DFT results

LAK predicts that a two-dimensional structure of CrClBr2 (C2/m, no. 12) (1-layer-thick film) (remark: doubtful: it includes the strain energy of another functional's geometry) has a ΔE_f of -1.34 eV atom⁻¹.
RPA@PBEsol gives Mn4Al3Zn (I4/mmm, no. 139) (remark: doubtful: it includes the strain energy of another functional's geometry) a ΔE_f of -0.21 eV atom⁻¹.
AM05 gives ordered Hf0.25Zr0.75Re2 (P3m1, no. 156) (remark: doubtful: it includes the strain energy of another functional's geometry) a ΔE_f of -0.35 eV atom⁻¹.
DFT-LDA predicts that ordered Rb2S0.5Se0.5 (P4/mmm, no. 123) (remark: doubtful: it includes the strain energy of another functional's geometry) has a ΔE_f of -1.10 eV atom⁻¹.
vdW-DF3-opt2 predicts that Ba5As2 (C2/c) has a ΔE_f of -0.78 eV atom⁻¹.
TPSS gives Ca2Au4AgGa3 (P-4m2, no. 115) (remark: doubtful: it includes the strain energy of another functional's geometry) a ΔE_f of -0.47 eV atom⁻¹.
r2SCAN+SOC predicts that Hf3Ru3Ge2Si (P-62m, no. 189) has a ΔE_f of -0.90 eV atom⁻¹.
r2SCAN+SOC gives Hf4ZnAlN2 (P-6m2, no. 187) (remark: doubtful: it includes the strain energy of another functional's geometry) a ΔE_f of -1.11 eV atom⁻¹.
DFT (PBEsol) gives Nb4IrRhAl6 (P-3m1, no. 164) a ΔE_f of -0.61 eV atom⁻¹.
r2SCAN meta-GGA predicts that Sr5Nb3VO15 (P3m1, no. 156) has a ΔE_f of -3.20 eV atom⁻¹.
AM05 gives Cd3HgS2Te2 (P3m1, no. 156) (remark: doubtful: it includes the strain energy of another functional's geometry) a ΔE_f of -0.37 eV atom⁻¹.
mBEEF predicts that Co3Ni2Si5 (P4/mmm, no. 123) (remark: doubtful: it includes the strain energy of another functional's geometry) has a ΔE_f of -0.32 eV atom⁻¹.